DFT results

Within HISS, the (100) surface of IrSbS (Pca21) (9.0 Å film) is found to have a calculated minimum direct band gap of 1.114 eV.